Ir2Rh (P-3m1), (0001) surface, 13.2 Å film by TM => density of electronic states g(E) within roughly 0.2 eV on either side of the Fermi level 1.264 states/eV per atom
chalcopyrite cadmium tin arsenide, Mg_Sn, 1 of 8 replaced by DFT-PBEsol => substitution energy E_sub 0.50 eV
TaCo4Ag (F-43m), neutral O interstitial, 24-atom cell by hybrid DFT (HSE06) (remark: doubtful: the cells may be in different spin or electronic states, so their differences needn't come from the stated change) => density of electronic states g(E) within roughly 0.4 eV on either side of the Fermi level 0.293 states/eV per atom, spin polarization near the Fermi level -8.00 %, total magnetization of the cell 25.83 Bohr magnetons, maximum site-projected spin moment 2.051 Bohr magnetons
GaCsH4 (Pnma, no. 62), (100)-oriented surface, 9.9 Å slab by DFT-PBEsol (remark: doubtful: the cells may differ in a second way, such as a distortion that only some of them made, so their differences needn't come from the stated change) => E_surf 0.13 J/m²
tetragonal STO, Ru_Ti, 1 of 8 replaced by r2SCAN+D3(BJ)-ATM => substitution energy E_sub 7.08 eV
C15 Rh2Ca by optB88-vdW => density of electronic states g(E) within roughly 0.4 eV on either side of the Fermi level 1.101 states/eV per atom
InAu2Sr (P63/mmc, no. 194) by MACE-MPA-0 (machine-learned potential) (remark: without LO-TO splitting) => maximum zone-center phonon frequency (no LO-TO splitting) 118 cm⁻¹
ZrTiN2 (P-3m1) by vdW-DF3-opt1 => density of electronic states g(E) within roughly 0.4 eV on either side of the Fermi level 0.378 states/eV per atom